DFT results

* La$_{4}$CoNi$_{3}$O$_{10}$ in #2: HISS maximum atom-resolved spin moment 1.739 μB
* NbW$_{2}$C$_{3}$ in #187, point defect B$_\text{C}$ (next to 6 W), 1 in 12: N12 ΔE$_{sub}$ 0.70 eV
* Mg$_{11}$YCu in #12: MS-PBEl (remark: doubtful) DOS near E$_{F}$ (about ±0.4 eV) 0.477 states/eV per atom
* TiPd$_{2}$Cd in #123: DFT (PBEsol) a 4.652 Å, length of lattice vector c 2.943 Å, density ρ 9.729 g/cm^3, mean NN distance 2.752 Å, average distance from Pd to its 12 nearest neighbors 2.874 Å
* Ta$_{5}$Mo in #65: EAM (force field) G$_{Hill}$ 73.86 GPa, E$_{VRH}$ 197.5 GPa, Poisson's ratio (Hill) 0.337, v$_{L}$ (polycrystal) 4.366 km s⁻¹, speed of sound (shear waves, polycrystal) 2.164 km s⁻¹, elastic-constant Debye temperature T$_{D}$ 278.2 K
* CsRb$_{2}$Au$_{3}$As$_{2}$ in #166, point defect Ag$_\text{Au}$, 1 in 12: r2SCAN meta-GGA a 6.430 Å, length of lattice vector c 20.92 Å, average bond length at the dopant site (2 nearest neighbors) 2.545 Å, relative variation of the volume per atom -0.190 %
* LiBaAlF$_{6}$ in #149, (11$\bar{2}$0) surface plane, 10.3 Å film: vdW-DF-C09 conduction band minimum below the vacuum level 1.59 eV
* zinc-blende BP in F-43m: HSE06 hybrid DFT calculated energy gap 2.05 eV; vs experiment: band gap = 2.0 eV (adamantine, 300 K)